First-principles data

Ga4InAs2Sb3 [#44] (under biaxial strain of +2% in the (001) plane) was studied in DFT (r2SCAN) (remark: doubtful: the gap is so narrow that the bands may be crossed or inverted), where its theoretical lowest direct bandgap equals 0.111 eV.
Within TASK, CuAu-ordered AlCuSe2 (ε_[110] = +1.6%, uniaxial) is found to have a theoretical lowest direct bandgap of 2.486 eV. As measured, unstrained AlCuSe2 (I-42d) has a band gap of 2.67 eV (direct).
KGeSb [#186] was studied in HSEsol, where its theoretical lowest direct bandgap equals 0.708 eV.
ZrSi2O6 [C2/m] was studied in OFR2, where its theoretical lowest direct bandgap equals 3.909 eV.
ZnK2RbCsP2 [#160] was studied in r2SCAN+D4, where its theoretical lowest direct bandgap equals 1.244 eV.
LaYCN2O2 [P3m1] was studied in DFT (r2SCAN), where its theoretical lowest direct bandgap equals 4.295 eV.
ZnSrCaN2 [#107] was studied in mBJ, where its theoretical lowest direct bandgap equals 1.683 eV.
Within hybrid DFT (HSE06), Pb2Sn2SSe3 [#160] is found to have a theoretical lowest direct bandgap of 0.393 eV and a hole eff. mass (directional harmonic avg.) of 0.129 m₀.